We ran PBEsol+DMFT on Ba2CrNbO6 (Fm-3m) (+1.6% uniaxial strain along [111]) (remark: not the ground state) and found that its theoretical bandgap is 2.3 eV.

When TiTa (Pmmn) is calculated with WC, the theoretical bandgap is 0.0 eV.

We ran HSEsol on NiCuAl (Imma) (at 6 GPa) and found that its theoretical bandgap is 0.0 eV.

We ran DFT-HSE06 on bismuth oxytelluride (I4/mmm) and found that its theoretical bandgap is 0.3 eV.

We ran HSE06+D3(BJ) on bismuth germanate (I4/mmm) (+3% uniaxial strain along [110]) and found that its theoretical bandgap is 2.4 eV. Measurements on unstrained Bi4Ge3O12 (eulytite, I-43d) find a band gap of 4.1 eV (298 K, approximate value).

When Fe2Pt2PdNi (P4mm) is calculated with BLYP, the theoretical bandgap is 0.0 eV.

We ran DFT-HSE06 on La6Co2Pd (P-31m) (P-31m order with 33% unlike pairs) and found that its theoretical bandgap is 0.0 eV.

We ran DFT-PBEsol on SrTaF7 (P2_1/m) and found that its theoretical bandgap is 5.6 eV.

We ran evGW0@r²SCAN on Ba3Sc2Bi4 (C2/m) (+0.75% biaxial strain in the (100) plane) (remark: doubtful: the step to a band edge, which was taken from another method's bands, may not hold here) and found that its theoretical bandgap is 1.2 eV.

We ran GW (G0W0@r²SCAN) on C5H5BO4 (P2_1/c) and found that its theoretical bandgap is 5.3 eV.

When La2GeBr2 (P-3m1) (+3.38% shear strain between [1-100] and [11-20]) is calculated with TPSSh, the theoretical bandgap is 0.6 eV.

We ran DFT-PBEsol on La2RhNiB2N2 (P-4m2) and found that its theoretical bandgap is 0.0 eV.

When Cs2LuInI6 (P4/mmm) (P4/mmm order with 33% unlike pairs) is calculated with DFT-PBEsol, the theoretical bandgap is 0.0 eV.

When LuInSn2 (P4/nmm) (+4.5% shear strain between [110] and [001]) is calculated with DFT-HSE06, the theoretical bandgap is 0.0 eV.

We ran DSH on CaPb2Hf3O9 (Cmmm) (at 3 GPa) (remark: doubtful: the k-points may have missed a band edge, or a crossing of bands) and found that its theoretical bandgap is 5.0 eV.

We ran DFT-HSE06 on RbAuS2O8 (P-1) and found that its theoretical bandgap is 3.6 eV.

We ran DFT-HSE06 on Lu5BiSe4 (Immm) (on the lattice of Sc5BiSe4) and found that its theoretical bandgap is 0.0 eV.

When Fe5B2Ga (I4/mcm) is calculated with DFT-r2SCAN, the theoretical bandgap is 0.0 eV.

When BaSrHg2Sb2 (P-3m1) (at 2 GPa) is calculated with DFT-HSE06, the theoretical bandgap is 0.0 eV.

When Ba2NdRuO6 (Fm-3m) is calculated with PBEsol+SOC, the theoretical bandgap is 0.0 eV.

We ran DFT-HSE06 on Ta4Ga3Al (Pmm2) (+1% uniaxial strain along [001]) and found that its theoretical bandgap is 0.0 eV.

When C8H5ClN4 (P-1) (at 3 GPa) is calculated with DD-RSH-CAM, the theoretical bandgap is 4.5 eV.

When NiGeF4 (Pmn2_1) is calculated with DFT-HSE06, the theoretical bandgap is 4.4 eV.

We ran MS-PBEl on ZrPt6Ag (P4/mmm) (-2.4% biaxial strain in the (001) plane) and found that its theoretical bandgap is 0.0 eV.